Computed values

- the (50-53) twin boundary in WC-type TaN: r2SCAN meta-GGA (remark: a lower structure may exist) nearest-neighbor N-N distance (shortest) 2.66 Å, shortest nitrogen-tantalum distance 2.01 Å, nearest-neighbor Ta-Ta distance (shortest) 2.76 Å